H-covered Ge(100)-p(2×1) with all dimers doubly occupied (one H per dimer Ge), C atom (in C6H18N3Sn; bonded to 3 H and N; one of 6 alike) of the adsorbed product of the step Ge-H* + Sn(NMe2)4 → Ge-Sn(NMe2)3* + HNMe2, adsorbed at an areal density of 0.78/nm² by PBEsol ΔSCF on r2SCAN+rVV10 geometries (remark: its lab check passed, but had no case like this; the product may have lower forms) -> C 1s core-level binding energy (CLBE, from the surface's pre-adsorption vacuum level, aligned to one measured peak) 289.77 eV
fluorinated bixbyite Y2O3(111), with 3.1 bridging F per nm², etch step *YF2 + HF(g) → *YF2-F + H (on 1 O) (HF splitting its H-F bond), 1.94 nm² cell by r2SCAN+rVV10 (remark: the product has a lower form) -> interatomic distance between the newly bonded Y and F atoms in the product 2.10 Å